Simulation summary

Q: What does r²SCAN give for the (10-10) surface of AlPO4 (space group P6222) (ending in half a plane of AlP over 2 O)?
A: The surface energy per unit area is 1.68 J m⁻².

Q: What does r²SCAN give for the (001) surface plane of palladium(II) selenide (space group P42/m, tetragonal) (2 Se termination above 3 Pd)?
A: The work function is 5.50 eV.

Task: estimate the HSE06 result for a chemically disordered alloy of SnO1.958Te0.042 (space group P42/mnm, tetragonal).
Answer: calculated energy gap including spin-orbit interaction 1.11 eV

Q: What does r2SCAN+rVV10 give for the (01-18) surface plane of ordered Mg0.5Zn0.5Se (space group R3m, rhombohedral) (MgZnSe2 termination above MgZnSe2, from the bulk band edges)?
A: The electron affinity is 4.01 eV.

Task: estimate the r²SCAN result for the (11-4) surface plane of ordered Cu2Hg0.6Zn0.4SnS4 (space group C2, monoclinic) (Cu10S10 termination above Hg3Zn2Sn5S10, from the bulk band edges).
Answer: valence band maximum below the vacuum level 5.60 eV

Q: What does r²SCAN give for the (11-1) surface plane of CsSb2F7 (space group C2/c, monoclinic) (F termination above F)?
A: The outward displacement of the outermost F atoms relative to the slab centre is -0.12 Å.

Q: What does r²SCAN give for the (211) surface of YRu4P12 (space group Im-3) (ending in P over YRu2 and, on the other side, ending in P over P, P, P and Ru2P2)?
A: The surface energy averaged over both terminations is 1.65 J m⁻² and the isotropic part of the mean tensile surface stress is -0.1 N/m.

Task: estimate the r²SCAN result for the (001) surface plane of Pr2AuP3 (space group Pnma, orthorhombic) (PrP termination above Au).
Answer: half the trace of the surface stress tensor (tensile positive) 0.2 N/m

Q: What does HSE06 give for the (11-24) surface plane of KZnSb (space group P63/mmc, hexagonal) (KZnSb termination above KZnSb, from the bulk band edges)?
A: The electron affinity is 2.57 eV.

Task: estimate the r²SCAN result for the (0001) surface plane of B35 CoSn (a half layer of Sn termination above Co3Sn).
Answer: surface energy per unit area 1.09 J m⁻²

Q: What does r²SCAN give for Au on Si's site next to interstitial Mn in diamond cubic Si (space group Fd-3m)?
A: The E_bind for Au_Si^× + Mn_i^• ⇌ (Au_Si-Mn_i)^• (energy cost of separating the pair) is 1.26 eV, the E_bind for Au_Si′ + Mn_i^• ⇌ (Au_Si-Mn_i)^× (energy cost of separating the pair) is 1.46 eV and the E_bind for Au_Si′ + Mn_i^× ⇌ (Au_Si-Mn_i)′ (energy cost of separating the pair) is 1.28 eV.

Task: estimate the r2SCAN+rVV10 result for the (100) surface plane of ZnInGaSe4 (space group I-4, tetragonal) (2 Se termination above ZnInGa).
Answer: energy of occupied surface states above the valence band maximum 0.53 eV and half the trace of the surface stress tensor (tensile positive) 0.2 N/m